When a neutral Sb-on-Ga antisite (site 5 of 5) in InGa5As5Sb (P3m1) (36-atom cell) is calculated with DFT (LDA) (remark: doubtful), the cell spin magnetic moment is 0.367 Bohr magnetons and the largest on-site spin moment is 0.034 Bohr magnetons.

When Pb incorporated on the Ga sublattice (Pb$_{Ga}$) in a sheet of AlGaCl$_{6}$ (site fraction 1/4) is calculated with DFT (r2SCAN), the cell spin magnetic moment is 1 Bohr magnetons and the largest on-site spin moment is 0.205 Bohr magnetons.

We ran DFT (LDA) on Se incorporated on the I sublattice (Se$_{I}$) (next to 6 Na) in KNa$_{3}$I$_{4}$ (Pm$\bar{3}$m) (site fraction 1/16) and found that its cell spin magnetic moment is 0.997 Bohr magnetons and its largest on-site spin moment is 0.383 Bohr magnetons.

We ran DFT-PBEsol on Cu substituting for Mg in Cs2Mg2Br3I3 (P-6m2) (1 in 6) and found that its cell spin magnetic moment is 0.999 Bohr magnetons and its largest on-site spin moment is 0.349 Bohr magnetons.

When the neutral Al vacancy (V$_{Al}$) in AlSc$_{4}$N$_{5}$ (R$\bar{3}$m) (40 atoms/cell) is calculated with r2SCAN+rVV10 (remark: doubtful: the moment doesn't fit the electron count, so bands are partly filled on this k-mesh), the cell spin magnetic moment is 2.596 Bohr magnetons and the largest on-site spin moment is 0.320 Bohr magnetons.

We ran AM05 on C incorporated on the N sublattice (C$_{N}$) in willemite-II Si$_{3}$N$_{4}$ (I$\bar{4}$3d) (site fraction 1/16) and found that its cell spin magnetic moment is 0.999 Bohr magnetons and its largest on-site spin moment is 0.337 Bohr magnetons.

We ran DFT-PBEsol on P incorporated on the S sublattice (P$_{S}$) (site 2 of 2) in Mg$_{5}$S$_{4}$Se (I$\bar{4}$m2) (doped with 25% phosphorus) (remark: doubtful) and found that its cell spin magnetic moment is 0.333 Bohr magnetons and its largest on-site spin moment is 0.132 Bohr magnetons.

When the neutral As vacancy (V$_{As}$) (site 1 of 3) in In$_{2}$Ga$_{4}$PAs$_{5}$ (Pmm2) (24 atoms/cell) is calculated with PBE+D3(BJ) (remark: doubtful), the cell spin magnetic moment is 0.415 Bohr magnetons and the largest on-site spin moment is 0.092 Bohr magnetons.

We ran hybrid DFT (HSE06) on Nb incorporated on the W sublattice (Nb$_{W}$) in a sheet of WSe$_{2}$ (doped with 11.1% niobium) (remark: doubtful: a missing or small moment may come from starting with too little spin, or none) and found that its cell spin magnetic moment is 0.000 Bohr magnetons and its largest on-site spin moment is 0.000 Bohr magnetons.

We ran DFT (LDA) on In incorporated on the Sn sublattice (In$_{Sn}$) (site 3 of 5) in CdSn$_{5}$S$_{6}$ (Pm) (site fraction 1/10) (remark: doubtful) and found that its cell spin magnetic moment is 0.432 Bohr magnetons and its largest on-site spin moment is 0.080 Bohr magnetons.

We ran DFT-PBE on the neutral Cd vacancy (V$_{Cd}$) in CdHgSTe (P3m1) (36-atom supercell, +0.8% in-plane biaxial strain, (0001)-oriented in the ordered crystal's frame) and found that its cell spin magnetic moment is 0.000 Bohr magnetons and its largest on-site spin moment is 0.000 Bohr magnetons.

When C incorporated on the N sublattice (C$_{N}$) in α-Li$_{3}$N (biaxial ε$_{∥}$ = +1% on (0001), doping level 1/8) is calculated with r2SCAN+D4, the cell spin magnetic moment is 1 Bohr magnetons and the largest on-site spin moment is 0.359 Bohr magnetons.

When Cu incorporated on the Zn sublattice (Cu$_{Zn}$) (site 3 of 3) in MgZnO$_{2}$ (Cm) (doped with 11.1% copper) is calculated with DFT (r2SCAN), the cell spin magnetic moment is 1 Bohr magnetons and the largest on-site spin moment is 0.676 Bohr magnetons.

When Cu incorporated on the Mg sublattice (Cu$_{Mg}$) (site 2 of 2) in Mg$_{2}$AlNbO$_{6}$ (R3) (site fraction 1/8) is calculated with DFT-PBE, the cell spin magnetic moment is 1 Bohr magnetons and the largest on-site spin moment is 0.603 Bohr magnetons.

We ran DFT-PBEsol on a neutral N vacancy in BC2N (P2221) (under -0.8% of biaxial strain in the (010) plane, 64-atom cell) and found that its cell spin magnetic moment is 1 Bohr magnetons and its largest on-site spin moment is 0.176 Bohr magnetons.

We ran DFT (LDA) on a neutral Pb-on-I antisite (4-fold site) in Li4PbSe2I2 (P4/mmm) (36-atom cell) (remark: doubtful) and found that its cell spin magnetic moment is 0.001 Bohr magnetons and its largest on-site spin moment is 0.000 Bohr magnetons.

When the neutral Ba vacancy (V$_{Ba}$) in cubic BaTiO$_{3}$ (Pm$\bar{3}$m) (35 atoms/cell) is calculated with PBE+U (remark: doubtful), the cell spin magnetic moment is 1.999 Bohr magnetons.

We ran DFT-PBEsol on Cd incorporated on the Al sublattice (Cd$_{Al}$) (next to 1 Al and 3 S) in a sheet of Al$_{2}$SeS (doped with 12.5% cadmium) (remark: doubtful: the moment doesn't fit the electron count, so bands are partly filled on this k-mesh) and found that its cell spin magnetic moment is 0.875 Bohr magnetons and its largest on-site spin moment is 0.072 Bohr magnetons.

When Al incorporated on the Hf sublattice (Al$_{Hf}$) (site 1 of 2) in Hf$_{3}$SnO$_{8}$ (Immm) (site fraction 1/6) is calculated with vdW-DF-cx (remark: doubtful: the moment doesn't fit the electron count, so bands are partly filled on this k-mesh), the cell spin magnetic moment is 0.656 Bohr magnetons and the largest on-site spin moment is 0.126 Bohr magnetons.

When Sb incorporated on the Si sublattice (Sb$_{Si}$) (site 4 of 5) in TiSiC$_{2}$ (Cm) (doped with 20% antimony) is calculated with HSE03 (remark: doubtful), the cell spin magnetic moment is 0.250 Bohr magnetons and the largest on-site spin moment is 0.132 Bohr magnetons.

We ran hybrid DFT (HSE06) on the neutral P vacancy (V$_{P}$) (next to 3 Al and 1 In) in InAl$_{2}$P$_{3}$ (P3m1) (24 atoms/cell) (remark: doubtful) and found that its cell spin magnetic moment is 0.500 Bohr magnetons and its largest on-site spin moment is 0.035 Bohr magnetons.

We ran r2SCAN+D3(BJ)-ATM on the neutral Cl vacancy (V$_{Cl}$) in CdCl$_{2}$ (R$\bar{3}$m) (48 atoms/cell) and found that its cell spin magnetic moment is 1 Bohr magnetons and its largest on-site spin moment is 0.061 Bohr magnetons.

We ran DFT (LDA) on a neutral Al vacancy in wurtzite AlP (P63mc) (36-atom cell) (remark: doubtful: the moment doesn't fit the electron count, so bands are partly filled on this k-mesh) and found that its cell spin magnetic moment is 1.22 Bohr magnetons and its largest on-site spin moment is 0.599 Bohr magnetons.

When As incorporated on the Se sublattice (As$_{Se}$) in VSe$_{2}$ (P$\bar{3}$m1) (site fraction 1/18) is calculated with PBE+D3(BJ) (remark: doubtful), the cell spin magnetic moment is 3.675 Bohr magnetons.

When a neutral native Cr interstitial (Cr$_{i}$) in CrF$_{3}$ (R$\bar{3}$c) (32 atoms/cell) is calculated with r2SCAN+rVV10, the cell spin magnetic moment is 30 Bohr magnetons and the largest on-site spin moment is 4.029 Bohr magnetons.

We ran DFT-PBE on N incorporated on the O sublattice (N$_{O}$) (next to 2 Ti) in Ti$_{3}$SiO$_{8}$ (P$\bar{4}$m2) (site fraction 1/16) and found that its cell spin magnetic moment is 1 Bohr magnetons and its largest on-site spin moment is 0.273 Bohr magnetons.

When Ge incorporated on the Sb sublattice (Ge$_{Sb}$) in TlSbPF (R3m) (site fraction 1/7) is calculated with DFT-PBE (remark: doubtful), the cell spin magnetic moment is 0.407 Bohr magnetons and the largest on-site spin moment is 0.061 Bohr magnetons.

When the neutral Si vacancy (V$_{Si}$) in Zn$_{2}$GeSiN$_{4}$ (Pc) (32 atoms/cell) is calculated with mBJ, the cell spin magnetic moment is 4 Bohr magnetons and the largest on-site spin moment is 0.599 Bohr magnetons.

We ran DFT (LDA) on the neutral I vacancy (V$_{I}$) (site 2 of 5) in Ge$_{3}$BrI$_{5}$ (P3m1) (36 atoms/cell) and found that its cell spin magnetic moment is 1.002 Bohr magnetons and its largest on-site spin moment is 0.160 Bohr magnetons.

When a neutral N vacancy (site 1 of 8) in SnGeSi4N8 (Pm) (28-atom cell) is calculated with DFT-PBE, the cell spin magnetic moment is 0.995 Bohr magnetons and the largest on-site spin moment is 0.346 Bohr magnetons.

We ran DFT (r2SCAN) on C incorporated on the N sublattice (C$_{N}$) (next to 1 Ge and 2 Sn) in Sn$_{3}$Ge$_{3}$N$_{8}$ (P$\bar{6}$) (site fraction 1/16) and found that its cell spin magnetic moment is 1 Bohr magnetons and its largest on-site spin moment is 0.413 Bohr magnetons.

We ran PBE0 on the neutral Si vacancy (V$_{Si}$) (site 3 of 11) in GeSi$_{11}$ (Cm) (36 atoms/cell) and found that its cell spin magnetic moment is 0.000 Bohr magnetons and its largest on-site spin moment is 0.001 Bohr magnetons.